InSiTe₃ (P3̄1m, no. 162), oxygen on the tellurium site
functional: r²SCAN+rVV10 with HSE06 band edges
zero phonon line (hole capture at charge +1): 0.52 eV
relaxation energy (hole capture at charge +1): 0.63 eV
mean phonon energy (hole capture at charge +1): 5 meV
lower bound on the Huang Rhys factor (hole capture at charge +1): 136.8
classical barrier to nonradiative capture (hole capture at charge +1): 0.00 eV

Y₂Cu(SO₄)₂(TeO₃)₂ (P1̄, no. 2), (010) face, O termination above O and Te
functional: r2SCAN
surface energy: 0.35 J/m2

Nb₄O₅ (P4₂/nmc, no. 137), (100) face, NbO₂ termination above Nb₂O
functional: r2SCAN
surface energy: 2.21 J/m2

ZnGa4As4S (R3m), O on As's site, site 3a at 0 0 0.95
functional: HSE06
transition level above valence band (+1/0): 1.32 eV
transition level below conduction band (+1/0): 0.11 eV
transition level above valence band (0/-1): 1.35 eV
transition level below conduction band (0/-1): 0.07 eV

GdNiₓFe₁₋ₓO₃ (x = 0.25) (Pnma, no. 62), chemically disordered alloy
functional: r²SCAN+U
volume: 11.4 Å³/atom

hexagonal CaAl₂O₄, (112̄0) face, Ca₆O₆ termination above O, from the bulk band edges
functional: HSE06
ionization potential: 6.37 eV

chalcopyrite ZnSnP₂ (I4̄2d, no. 122)
functional: r²SCAN with HSE06 band edges
p type limit above valence band: 0.00 eV
n type limit below conduction band: 0.18 eV

BaLa₂ZnS₅ (I4/mcm, no. 140), potassium on the barium site
functional: HSE06
transition level above valence band (+1/-1): 0.44 eV
transition level below conduction band (+1/-1): 1.89 eV

o-HfO₂ (Pca2₁, no. 29), fluorine at an interstitial site, in the growth that favours it most
functional: r²SCAN with HSE06 band edges
formation energy with Fermi level at valence band top (charge 0): 2.61 eV
formation energy with Fermi level at valence band top (charge -1): 4.04 eV

BaSn₅ (P6/mmm, no. 191), (101̄0) face, BaSn termination above 2 Sn and, on the other side, 2 Sn termination above 2 Sn
functional: r2SCAN
mean surface energy: 0.44 J/m²
mean tensile surface stress averaged over directions: 0.0 N/m

PtSeS (R-3m)
functional: r²SCAN+rVV10
exfoliation energy: 20.0 meV/Å²
exfoliation energy: 75 meV/atom
exfoliation energy from a better stacking: 22.2 meV/Å²
layer step in vacuum level: 0.74 eV

CdZn₃Se₄ (Amm2, no. 38), zinc vacancy, site 2a at 0 0 0.5
functional: HSE06
remark: further charges may be stable
transition level above valence band (+2/0): 0.29 eV
transition level below conduction band (+2/0): 1.74 eV
transition level above valence band (0/-2): 0.57 eV
transition level below conduction band (0/-2): 1.46 eV

C₁₀H₁₄N₂O₈P₂Zn₂ (P2₁/c, no. 14), (101̄) face, H termination above O (out of HO₂), 2 H, a half layer of H and HO₂, from the bulk band edges
functional: HSE06
ionization potential: 7.27 eV

chalcopyrite BeGeAs₂, nickel on the germanium site
functional: r²SCAN with HSE06 band edges
unpaired electrons (charge 0): 2
unpaired electrons (charge -1): 3
unpaired electrons (charge -2): 2

(YₓSc₁₋ₓ)₂Si₂O₇ (x = 0.75) (C2/m, no. 12), chemically disordered alloy
functional: r2SCAN
formation energy: -3.48 eV/atom

monoclinic ZrO2 (P21/c), F on O's site next to La on Zr's site
functional: HSE06
binding energy (positive if they attract) (Fermi level at mid-gap): 0.47 eV
binding energy (positive if they attract) (Fermi level at the conduction band's bottom): 0.33 eV
binding energy (positive if they attract) (between neutral defects): 4.80 eV

Fe₃Ge (Fm3̄m, no. 225), (100) face, 2 Fe termination above FeGe and, on the other side, FeGe termination above 2 Fe
functional: r2SCAN
mean surface energy: 1.90 J/m²
mean tensile surface stress averaged over directions: 2.6 N/m

LaNiSb (P6₃/mmc, no. 194), (0001) face, a half layer of La termination above NiSb
functional: r2SCAN
surface energy: 1.25 J/m2

Ca₂ScMoO₆ (P2₁/c, no. 14), (101̄) face, O termination above O and O
functional: r²SCAN+U
surface energy: 1.30 J/m2

La₂W₂O₉ (P1̄, no. 2), tungsten-on-lanthanum antisite defect, site 2i at 0.12 0.41 0.27
functional: HSE06
transition level above valence band (+3/+2): 3.15 eV
transition level below conduction band (+3/+2): 1.34 eV
transition level above valence band (-1/-2): 3.96 eV
transition level below conduction band (-1/-2): 0.53 eV

LuVₓAs₁₋ₓO₄ (x = 0.25) (I4₁/amd, no. 141), chemically disordered alloy
functional: r2SCAN
volume: 12.6 Å³/atom

Be₂PN₃ (Cmc2₁, no. 36), scandium on the beryllium site
functional: HSE06
transition level above valence band (+1/0): 5.00 eV
transition level below conduction band (+1/0): 1.32 eV
transition level above valence band (0/-1): 5.09 eV
transition level below conduction band (0/-1): 1.24 eV

CuTiF₆ (P1̄, no. 2), (100) face, a half layer of Cu termination above F
functional: r2SCAN
surface energy: 0.31 J/m2

La₂AgF₈ (C2/m, no. 12), (110) face, F termination above Ag, from the bulk band edges
functional: HSE06
ionization potential: 8.24 eV

Ir₃B₂ (Imma, no. 74), (011) face, B (out of IrB) termination above Ir
functional: r2SCAN
work function: 5.18 eV

BeO (P63mc), Si migration by the interstitial mechanism, wurtzite, charge 0
functional: HSE06
remark: The test that the top is a first-order saddle didn't settle
migration barrier (within the (0 0 1) plane): 0.55 eV

RbHg₂ (Imma, no. 74), (011) face, Rb termination above Hg
functional: r2SCAN
outer atoms move out from slab middle (Rb): 0.13 Å

Sm(SeO₃)Cl (Pnma, no. 62), chlorine self-interstitial, in equilibrium with the phases into which the crystal would decompose
functional: r²SCAN with HSE06 band edges
remark: further charges may be stable
formation energy with Fermi level in mid gap: 0.96 eV

Ti2IBr3 (Pmn21)
functional: r²SCAN+U+rVV10
sizes of spin moments (with spin-orbit coupling, Ti): 1.62 μB

Li₂Sm₂Ge₃ (Cmcm, no. 63), (001) face, LiGe termination above Sm₂Ge
functional: r2SCAN
outer atoms move out from slab middle (Ge): -0.01 Å
outer atoms move out from slab middle (Li): 0.26 Å

Gd₂SiO₅ (C2/c, no. 15), (001) face, Gd termination above O, from the bulk band edges
functional: r2SCAN
electron affinity: 0.72 eV

Cu₃GaAl₂Se₆ (C2, no. 5), self-trapped hole (STH)
functional: r2SCAN
remark: no self-trapped carrier was found
trapping energy: 0.00 eV